{"compound": "tetragonal In₈Bi₃P₅", "space_group": "I-4m2", "method": "PET-OMat-S (machine-learned potential)", "enthalpy of formation [eV per atom]": -0.06}
{"compound": "tetragonal PbSiP₂", "space_group": "I-42d", "method": "DFT-LDA", "remark": "doubtful: it includes the strain energy of another functional's geometry", "enthalpy of formation [eV per atom]": 0.00}
{"compound": "tetragonal SrLiSF", "space_group": "P4/nmm", "method": "HSE", "enthalpy of formation [eV per atom]": -2.65}
{"compound": "monoclinic CaMo₂O₅", "space_group": "P2₁/m", "method": "SOGGA", "remark": "doubtful: it includes the strain energy of another functional's geometry", "enthalpy of formation [eV per atom]": -2.05}
{"compound": "hexagonal LaCu₂Sn₃", "space_group": "P6/mmm", "method": "MACE-MPA-0 (machine-learned potential)", "enthalpy of formation [eV per atom]": -0.23}
{"compound": "Co2AuCu", "space_group": "P4/mmm", "method": "DFT-LDA", "remark": "doubtful: it includes the strain energy of another functional's geometry", "enthalpy of formation [eV per atom]": 0.27}
{"compound": "tetragonal Sc₂HfCu", "space_group": "P4/mmm", "method": "HSE", "remark": "doubtful: it includes the strain energy of another functional's geometry", "enthalpy of formation [eV per atom]": -0.09}
{"compound": "monoclinic K₂LaYO₄", "space_group": "P2/m", "method": "HSE", "enthalpy of formation [eV per atom]": -2.76}
{"compound": "Sc4GaN5", "space_group": "C2/m", "method": "HSE", "enthalpy of formation [eV per atom]": -1.66}
{"compound": "monoclinic MgWO₄", "space_group": "P2₁/c", "expt.": "MgWO4 (P2/c): formation enthalpy = -1517 kJ/mol (298 K)", "method": "GGA-PBEsol", "remark": "doubtful: two programs disagree under PBEsol", "enthalpy of formation [eV per atom]": -2.40}
{"compound": "monoclinic ordered CsAuZnTe₁.₅Se₀.₅", "space_group": "Cm", "method": "r²SCAN", "enthalpy of formation [eV per atom]": -0.75}
{"compound": "AgInGa4S4Se4", "space_group": "P-42m", "method": "PET-OMat-S (machine-learned potential)", "enthalpy of formation [eV per atom]": -0.55}